When gaseous WCpH2 (name: (cyclopentadienyl)dihydridotungsten) is calculated with binary-encounter-Bethe (BEB) theory on Hartree-Fock orbitals with an ωB97M-V threshold (remark: not checked against measurements; Hartree-Fock's electronic state may differ from DFT's; a ground state's spin is unsure), the Maxwellian EII rate coefficient at kT_e = 2 eV is 7.8e-16 m³/s, the Maxwellian EII rate coefficient at kT_e = 3 eV is 5.1e-15 m³/s, the Maxwellian EII rate coefficient at kT_e = 5 eV is 2.8e-14 m³/s and the Maxwellian EII rate coefficient at kT_e = 10 eV is 1.3e-13 m³/s.

We ran r2SCAN+rVV10 on an osmium film strained to the in-plane lattice constant of bare MgO(100) and found that its lattice mismatch strain of the film against bcc (100) at the same volume per atom (positive if the film is stretched) is -2.1 %.

When Fe-doped polar orthorhombic ZrO2 (Pca2₁) with Fe on 12.5% of cation sites and charge-compensating vacancies on 3.12% of O sites (stress-free, one quasi-random Zr28Fe4O62 cell, uniform polarization reversal with oxygen crossing the cation planes, through Pbcm) is calculated with GGA-PBEsol (remark: not checked against measurements; includes an atom's hop to another site; an electronic state is unsure), the barrier height for polarization switching is 117.6 meV per formula unit, the energy of the switched state relative to the initial state, with the dopant sites unchanged is 19.0 meV per formula unit and the half the switched polarization along c is 72.4 μC cm⁻².

When an O atom (bonded to 2 In and 1 Zn; 3.77 Å from the defect) at interstitial H (charge +1; as a hydroxyl; nearest metals Zn at 2.3 Å, In at 2.6 Å, In at 2.7 Å, In at 2.9 Å and In at 2.9 Å) in amorphous 2:1:1 indium-gallium-zinc oxide is calculated with HSE06 on r2SCAN geometries (remark: such values missed their lab check; a learned potential made the glass), the ¹⁷O NMR quadrupolar coupling parameter C_Q is 2.97 MHz.

We ran ωB97M-V/SMD//B3LYP-D4 on nucleophilic cleavage of the Si–O bond of Si(OH)3–OSn(OH)3, a molecular model of tin silicate, by the F⁻ ion in water (3 further explicit waters, etchant at 1 mol/L, an alternative to the lowest path found, associative path) (remark: this method missed its lab check; the metal has fewer neighbors than in many solids, so may react far more easily than its film; the metal may hold too few waters; forms with a further bridge, which can be much lower, were left out) and found that its overall free-energy barrier ΔG‡ (25 °C, largest climb from the reactants or any earlier minimum) is 69.5 kJ mol⁻¹.

We ran r2SCAN+rVV10 on an unsupported (001) nanosheet comprising 3 cationic layers of orthorhombic Pca21-Hf0.5Zr0.5O2 (polar axis c, Hf and Zr in alternate planes, with 2 H2O taken up on each face and 1 × (H⁺ taken off on the positive face and H⁺ added on the negative face) per 26 Å² cell) (remark: not checked against measurements) and found that its mean cation q_Bader (cation layer 1 from the +P face) is 2.68 e, its mean cation q_Bader (cation layer 2 from the +P face) is 2.67 e and its mean cation q_Bader (cation layer 3 from the +P face) is 2.68 e.

We ran r2SCAN + T-matrix and Boltzmann transport on H substituting for O in MgO (magnesium oxide) (charge +1, no free-carrier scattering, 1e20 defects/cm³) (remark: this method missed its lab check on dopants that give free carriers; the defect's scattering is probably a little low) and found that its mode-averaged phonon-defect scattering rate at 2 THz with only the interatomic force constants (IFCs) perturbed is 0.33 ns⁻¹, its mode-averaged phonon-defect scattering rate at 3 THz with only the interatomic force constants (IFCs) perturbed is 1.6 ns⁻¹, its mode-averaged phonon-defect scattering rate at 4 THz with only the interatomic force constants (IFCs) perturbed is 4.4 ns⁻¹, its mode-averaged phonon-defect scattering rate at 6 THz with only the interatomic force constants (IFCs) perturbed is 50 ns⁻¹, its mode-averaged phonon-defect scattering rate at 8 THz with only the interatomic force constants (IFCs) perturbed is 47 ns⁻¹ and its mode-averaged phonon-defect scattering rate at 12 THz with only the interatomic force constants (IFCs) perturbed is 97 ns⁻¹.

When gaseous SiCl(OMe)2 (name: chlorodimethoxosilicon) is calculated with binary-encounter-Bethe (BEB) theory on Hartree-Fock orbitals with an ωB97M-V threshold (remark: not checked against measurements), the total electron impact ionisation cross-section at 70 eV is 13.8 Å², the total electron impact ionisation cross-section at 100 eV is 13.6 Å², the total electron impact ionisation cross-section at 200 eV is 11.1 Å², the total electron impact ionisation cross-section at 500 eV is 6.59 Å² and the total electron impact ionisation cross-section at 1000 eV is 4.02 Å².

When an unsupported (111) nanosheet comprising 5 cationic layers of orthorhombic Pca21-ZrO2 (polar axis c, with 2 H2O taken up on each face and 1 × (H⁺ taken off on the positive face and H⁺ added on the negative face) per 46 Å² cell) is calculated with r2SCAN+rVV10 (remark: not checked against measurements), the γ_surf (mean of both faces, relative to the crystal and free H2O at 0 K) is 0.43 J/m2, the relative energy ΔE taking the bulk m-phase (P21/c) and isolated H2O at 0 K as zero is 158.4 meV per cation, the relative energy of the parent bulk polymorph, referenced to bulk monoclinic P21/c is 34.8 meV per cation and the change in total energy per cell when the adsorbate-free film takes up H2O (negative if stabilizing) is -6.603 eV.

When the reaction Si-CH3 + H2 → Si-H + CH4 of one molecule with one Si-CH3 bond in a-SiC:H (42 at.% H, Si40C44H60) (at one 1.89 Å bond picked for a low transition state, with the attacked Si bonded to 3 C and 1 Si, and the leaving C to 3 H and 1 Si at angles of 107°, 107° and 119° to the bond) is calculated with r2SCAN+rVV10 (remark: barely checked against measurements; the glass is a bond-switching model; other bonds change too; probably about 0.2 eV too low, to judge by coupled cluster on molecules), the ΔE‡ (relative to the separated gas molecule and glass) is 2.62 eV and the reaction barrier measured from the molecule's most stable state beside the bond is 2.30 eV.

We ran r2SCAN+rVV10 on Mo(NtBu)2(NMe2)2 adsorbed on hydroxylated monoclinic HfO2(-111), with 2.3 terminal OH and 2.3 bridging OH per nm² (coverage 0.57 per nm², intact) and found that its net charge of the adsorbed species by Bader partitioning is 0.09 e and its vacuum level shift ΔE_vac due to adsorption is -0.71 eV.

When an O atom (neighbours Ga at 1.85 Å (which has 4 O), Zn at 2.03 Å (4 O), In at 2.13 Å (5 O); 3.26 Å from the defect) at an O vacancy (charge +2; the missing O was bonded to 3 In; nearest metals In at 2.3 Å, In at 2.5 Å, In at 3.0 Å, In at 3.2 Å and In at 3.3 Å) in amorphous In-Ga-Zn oxide (In:Ga:Zn = 5:1:6) (1 eV broadening, energy scale calibrated to ZnO's measured peak) is calculated with r2SCAN with half a core hole (remark: not checked against measurements; a learned potential made the glass; includes a lasting rearrangement of the glass), the O K-edge σ_abs at peak 1 of 3 is 0.98 Mb, the O K-edge XANES peak height (absolute cross section, 2nd of 3 peaks) is 1.03 Mb and the O K-edge XANES peak cross-section (peak 3 of 3) is 0.43 Mb.

We ran HSE06 on r2SCAN geometries on an O atom (bonded to 1 In and 3 Zn; 3.79 Å from the defect) at interstitial H (charge -1; as H on metal; nearest metals Zn at 1.6 Å, Zn at 1.8 Å, Zn at 1.8 Å, Zn at 2.5 Å and Zn at 3.3 Å) in a-InZnO (In:Zn = 1:3) (remark: such values missed their lab check; a learned potential made the glass; usually not the lowest form at this charge) and found that its ¹⁷O NMR quadrupolar coupling parameter C_Q is -2.27 MHz.

We ran B2GP-PLYP-D3(BJ)//ωB97X-D3(BJ) on the gas-phase dissociative electron attachment e⁻ + TeH(OEt) → TeH + OEt⁻ (remark: not checked against measurements) and found that its thermochemical threshold at 0 K is 0.42 eV.

When the reaction Rh(cod)(Cp)* + O* → Rh(cyclo[CCHCHCHCH])(cod)* + OH* on Rh(111) (cod: 1,5-cyclooctadiene) is calculated with optB88-vdW//rev-vdW-DF2 (remark: the same calculation in rev-vdW-DF2 missed its lab check), the activation energy Ea (reference: reactants adsorbed separately) is 1.18 eV.

When the reaction CH3CC* + O* → CH2CC* + OH* on Cu(111) is calculated with harmonic transition-state theory on r2SCAN+rVV10//rev-vdW-DF2 (remark: the same calculation in rev-vdW-DF2 missed its lab check on barriers), the log10 of the forward rate constant in s⁻¹ at 200 °C, per site at unit coverages is 7.2, the log10 of the forward rate constant in s⁻¹ at 300 °C, per site at unit coverages is 8.0, the log10 of the forward rate constant in s⁻¹ at 400 °C, per site at unit coverages is 8.6 and the log10(k_rev/s⁻¹) at 300 °C, per site at unit coverages is 8.3.

We ran transition-state theory on optB88-vdW//r2SCAN+rVV10 on the reaction Ru(tmm)(CO)3 → Ru(tmm)(CO)2* + CO (Ru(tmm)(CO)3 = tricarbonyl(trimethylenemethane)ruthenium) at a full inhibitor layer of (tert-butyl)(dimethylamino)dimethylsilane (bound by SiMe2(tBu)(NMe2) + H* → SiC6H15* + C2H7N; 2.1 per nm²) on OH-terminated amorphous SiO2 (4.1 OH nm⁻²) (1.45 nm² cell, gas at 10 Pa) (remark: not checked against measurements; from a constrained structure, not a true saddle; one patch of a glass that a learned potential made; the slab has a lower form; with estimated vibrations) and found that its log10 of the site-normalized net reaction rate in s⁻¹ at 150 °C, with competing channels neglected is -17.3, its log10 of the site-normalized net reaction rate in s⁻¹ at 250 °C, with competing channels neglected is -14.3 and its log10 of the site-normalized net reaction rate in s⁻¹ at 350 °C, with competing channels neglected is -12.2.

When the first transition state in the aqueous cleavage of the Hf-N bond of Hf(NH2)3-NHHf(NH2)3 (a cluster model of a nitrogen-rich nitride of Hf) by H2O2 (keeping its O-O bond) (3 further explicit waters, etchant at 1 mol/L, a path on which the metal first binds the new group; at this point: Hf-O forms) is calculated with B3LYP-D4/C-PCM, the Hf–N(leaving group) distance is 2.272 angstrom, the imaginary-mode frequency νi (magnitude) is 76 1/cm, the hafnium–oxygen separation along the forming bond is 3.346 angstrom and the angle between the forming bond and the leaving-group bond is 94 deg.

When the gas-phase dissociative ionization e⁻ + SiH3(NEtMe) → SiH3⁺ + NEtMe + 2 e⁻ is calculated with CCSD(T)//ωB97X-D3(BJ) (remark: not checked against measurements), the thermochemical threshold at 0 K is 11.90 eV.

When SiH2I2/fluorinated w-ZnO(10-10) (11.9 F nm⁻²) (coverage 0.75 per nm², intact) is calculated with HSE06-D3//r2SCAN+rVV10 (remark: not checked against measurements; the surface is metastable, as it has a lower form; at best metastable, as a reacted form is lower in r2SCAN+rVV10), the adsorption energy, negative when adsorption is favourable is -0.78 eV.

When the reaction Hf-O + H2O → Hf-OH + H-O of one molecule with one Hf-O bond in amorphous HfAl2O5 (at one 2.07 Å bond picked for a low transition state, with the attacked Hf bonded to 7 O, and the leaving O to 2 Al and 1 Hf at angles of 103° and 104° to the bond, before the molecule comes) is calculated with r2SCAN+rVV10 (remark: a learned potential made the glass), the Bader charge on the attacked Hf atom is 2.62 e and the leaving O Bader charge is -1.53 e.

When F in an interstitial position adjacent to a Ge vacancy in Ge (germanium) (net spin 1 μB at charge 0 and 2 μB at charge -1) is calculated with HISS + one-dimensional multiphonon theory with HSE06 coupling (remark: the spin is unsure; other routes probably dominate; such values missed their lab check badly, and real capture can be far faster), the electron-capture cross section of the 0 charge state at room temperature, direct multiphonon process is 1.8e-21 cm².

We ran r2SCAN ΔSCF on r2SCAN+rVV10 geometries on an O atom (in C6H15O3Si; bonded to C and Si; accepting an H bond from N; one of 3 alike) of the adsorbed product of the step N-H* + Si(OEt)4 → N-Si(OEt)3* + EtOH on β-Si3N4(0001) surface with 6.0 NH2 and 6.0 NH groups per nm² (coverage 0.67 per nm²) (remark: its lab check passed, but had no case like this; the product may have lower forms) and found that its O 1s XPS peak position on a binding-energy scale zeroed at the adsorbate-free surface's vacuum level and calibrated with one measured line is 536.35 eV.

We ran r²SCAN on heavily doped InP (F-43m) with 3.12% substitution of P by Te ([Te] = 6.1×10²⁰ cm⁻³) (periodic array of neutral dopants, at the undoped r2SCAN+rVV10 lattice, no spin-orbit coupling) (remark: not checked against measurements) and found that its EV(doped) − EV(undoped) with the host cores aligned is -0.043 eV, its spectral weight retained by the valence band edge is 99 %, its Te character at the top of the valence band is 2.9 %, its host-core-aligned shift of the conduction band minimum (CBM) with doping is -0.030 eV, its unfolded weight at the conduction band edge Ec is 98 % and its Te share of the CB edge is 0.7 %.

We ran r2SCAN+rVV10 on SiMe3Cl adsorbed on fluorinated α-Al2O3(0001), with 15.3 bridging F per nm² (coverage 0.73 per nm², intact) and found that its net charge of the adsorbed species by Bader partitioning is 0.03 e and its vacuum level shift ΔE_vac due to adsorption is -0.23 eV.

We ran r2SCAN+rVV10 on a cluster of 2 molybdenum atoms on an octahedrally coordinated (1T) PtSe2 monolayer (lowest flat-lying form) and found that its shortest Mo-Mo distance in the cluster is 2.07 angstrom, its shortest adsorbate–Se(surface) distance is 2.58 angstrom, its cluster charge by Bader (QTAIM) partitioning is 0.79 e, its net Hirshfeld spin moment of the cluster is 0.7 Bohr magnetons and its energy to detach the cluster from the support with its shape held frozen (positive if bound) is 2.16 eV.

When an O atom (bonded to 1 In and 2 Zn; to 1 In and 3 Zn without the defect; 2.94 Å from the defect) at an O vacancy (charge 0; the missing O was bonded to 1 In and 3 Zn; nearest metals Zn at 1.6 Å, Zn at 1.7 Å, In at 2.2 Å, Zn at 2.6 Å and Zn at 3.1 Å) in amorphous In-Zn oxide (In:Zn = 1:5) is calculated with r²SCAN (remark: such values missed their lab check; a learned potential made the glass), the ¹⁷O NMR quadrupolar coupling parameter C_Q is 4.17 MHz and the EFG asymmetry parameter η is 0.40.

When O substituting for P in cubic aluminum phosphide (charge -1, O relaxed off the site, no free-carrier scattering, 1e20 defects/cm³) is calculated with PBEsol (partly with r2SCAN force constants) + T-matrix and Boltzmann transport (remark: the same calculation in r2SCAN missed its lab check on dopants that give free carriers; the defect's scattering is probably a little low), the mean defect-induced phonon scattering rate at 1 THz is 0.27 ns⁻¹, the mean defect-induced phonon scattering rate at 1.5 THz is 1.7 ns⁻¹, the mean defect-induced phonon scattering rate at 2 THz is 7.8 ns⁻¹, the mean defect-induced phonon scattering rate at 3 THz is 74 ns⁻¹, the mean defect-induced phonon scattering rate at 4 THz is 100 ns⁻¹ and the mean defect-induced phonon scattering rate at 6 THz is 140 ns⁻¹.

When Cu in an interstitial position in cubic boron phosphide (charge +1, no free-carrier scattering, 1e20 defects/cm³) is calculated with r2SCAN + T-matrix and Boltzmann transport (remark: this method missed its lab check on dopants that give free carriers), the phonon thermal conductivity kph at room temperature for a Casimir length of 20 nm is 29.4 W/m·K, the phonon thermal conductivity kph at room temperature for a Casimir length of 100 nm is 71.1 W/m·K and the phonon thermal conductivity kph at room temperature for a Casimir length of 1000 nm is 121 W/m·K.

When gaseous SbF4 (name: antimony tetrafluoride) is calculated with binary-encounter-Bethe (BEB) theory on Hartree-Fock orbitals with an ωB97M-V threshold (remark: not checked against measurements), the total electron impact ionisation cross-section at 100 eV is 6.61 Å², the total electron impact ionisation cross-section at 200 eV is 6.13 Å², the total electron impact ionisation cross-section at 500 eV is 4.08 Å² and the total electron impact ionisation cross-section at 1000 eV is 2.61 Å².

When gaseous MoCp2(NH2) (name: amidobis(cyclopentadienyl)molybdenum) is calculated with ωB97M-V//ωB97X-D3(BJ) (remark: not checked against measurements), the vertical ionization energy is 5.27 eV, the adiabatic IP is 5.18 eV, the AEA is 0.54 eV and the anion vertical detachment energy is 0.90 eV.

We ran r2SCAN-D4//ωB97X-D3(BJ) on dissociative electron ionisation of an isolated FeCl(CO)4 molecule giving neutral Fe(CO)4, Cl⁺ and 2 outgoing electrons (remark: not checked against measurements; a ground state's spin is unsure) and found that its thermochemical threshold at 0 K is 16.10 eV.